Simulation summary

Within r²SCAN+rVV10, monoclinic ZrFeCsSe$_3$ (P2$_1$/m) is found to have a zz component of the Zr electric-field-gradient tensor in its principal axis system of 2.03 ×10²¹ V/m², an EFG asymmetry parameter η at the Zr site of 0.44, a magnitude of C$_Q$(Zr) of 8.63 MHz and a maximum zirconium nuclear quadrupole resonance (NQR) frequency of 2.50 MHz. Within r²SCAN shifted to the HSE06 gap, tetragonal MgCaGe (P4/nmm) is found to have a long-wavelength refractive index of 3.91, a clamped-ion dielectric permittivity ε(∞) of 15.3, a RI at 589 nm of 5.41, a birefringence in the long-wavelength limit of 0.104, a 589 nm birefringence of 0.375 and a photon energy hν at the 1 per micron onset of direct absorption of 0.66 eV. Within r²SCAN, the 99Ru Mössbauer spectrum of Ce2Ru3Ge5 (Ibam) is found to have an average isomer shift relative to Ru metal of -0.43 mm/s. TlLaCu2F8 (I422) was studied in r²SCAN, where its electron effective mass m$_n$* (density of states) equals 7.2 mₑ, its N$_c$ at 300 K equals 4.9e+20 cm⁻³, its energy distance to the next-lowest conduction band with the same spin orientation equals 0.00 eV, its energy separation to the opposite-spin conduction band minimum equals 3.04 eV, its hole mass equals 7.3 mₑ and its m*$_{DOS}$,h equals 12 mₑ. triclinic FeCs$_4$O$_3$ (P-1) was studied in r²SCAN+U+rVV10, where its hull distance equals 0.0 meV per atom and its volumetric mass density equals 5.10 g/cm^3. Within r²SCAN, CaNi6Al12 (R-3m) is found to have a minimum nickel–aluminum bond distance d$_{min}$ of 2.36 Å and a minimum calcium–aluminum bond distance d$_{min}$ of 3.19 Å. Within r²SCAN, monoclinic Gd$_5$O$_{10}$Se$_2$Cl$_3$ (C2/m) is found to have an electron effective mass m$_n$* (density of states) of 6.0 mₑ, a N$_c$ at 300 K of 3.7e+20 cm⁻³, an energy distance to the next-lowest conduction band with the same spin orientation of 0.01 eV, a hole mass of 2.2 mₑ, a m*$_{DOS}$,h of 5.1 mₑ and a valence band effective density of states N$_v$ at 300 K of 2.9e+20 cm⁻³. tetragonal Al$_2$Rh$_4$CrSc (P4/mmm) was studied in r²SCAN, where its zz component of the Sc electric-field-gradient tensor in its principal axis system equals -0.02 ×10²¹ V/m², its zz component of the Cr electric-field-gradient tensor in its principal axis system equals 0.98 ×10²¹ V/m², its EFG asymmetry parameter η at the Cr site equals 0.75, its magnitude of C$_Q$(Cr) equals 3.55 MHz, its maximum chromium nuclear quadrupole resonance (NQR) frequency equals 1.94 MHz and its zz component of the Rh electric-field-gradient tensor in its principal axis system equals -1.20 ×10²¹ V/m². monoclinic TiGa$_4$O$_8$ (C2/m) was studied in HSE, where its theoretical min. direct gap equals 4.28 eV and its theoretical energy gap including spin-orbit interaction equals 4.26 eV. Within r²SCAN, orthorhombic Rh$_6$Mg$_5$Ca (Immm) is found to have a real relative permittivity (n² − k²) at 633 nm of -6.1 and an imaginary part of the dielectric function at 633 nm of 12. Within r²SCAN+rVV10, orthorhombic CaSr$_2$Se$_3$ (Immm) is found to have an average volume of strontium atoms by Bader partitioning of 19.1 Å3, an average volume of calcium atoms by Bader partitioning of 14.5 Å3 and an average volume of selenium atoms by Bader partitioning of 40.2 Å3. trigonal Tc$_8$N (P-3m1) was studied in r²SCAN, where its plasma frequency equals 5.16 eV, its root-mean-square Fermi velocity equals 4.27 ×10⁵ m/s, its electrical resistivity times electron MFP equals 8.44 ×10⁻¹⁶ Ω m², its ω$_p$,min equals 4.80 eV, its largest principal plasma frequency equals 5.81 eV and its ρ × λ (best axis) equals 6.94 ×10⁻¹⁶ Ω m². monoclinic PaTl$_4$Se$_4$ (C2/m) was studied in r²SCAN+rVV10, where its per-atom electron population of the occupied Se(4p) states equals 4.4 and its occupied Se 4p band centre relative to the VBM equals -3.01 eV. Within r²SCAN shifted to the HSE06 gap with spin–orbit coupling, orthorhombic IO$_2$F (P2$_1$2$_1$2$_1$) is found to have a long-wavelength refractive index of 2.07, a clamped-ion dielectric permittivity ε(∞) of 4.29, a RI at 589 nm of 2.14, a birefringence in the long-wavelength limit of 0.133, a 589 nm birefringence of 0.149 and an Abbe number of 20. Within r²SCAN+rVV10, Pr3CCl5 (C2/c) is found to have an electron effective mass m$_n$* (density of states) of 5.6 mₑ, a N$_c$ at 300 K of 3.4e+20 cm⁻³, an energy separation between the two lowest conduction bands of 0.00 eV, a hole mass of 10 mₑ, a m*$_{DOS}$,h of 8.2 mₑ and a valence band effective density of states N$_v$ at 300 K of 5.9e+20 cm⁻³. K2AgSrCl5 (Cmc21) was studied in r²SCAN+rVV10, where its zz component of the Ag electric-field-gradient tensor in its principal axis system equals 9.65 ×10²¹ V/m², its EFG asymmetry parameter η at the Ag site equals 0.50, its zz component of the Sr electric-field-gradient tensor in its principal axis system equals 2.05 ×10²¹ V/m², its EFG asymmetry parameter η at the Sr site equals 0.30, its magnitude of C$_Q$(Sr) equals 15.1 MHz and its maximum strontium nuclear quadrupole resonance (NQR) frequency equals 2.50 MHz.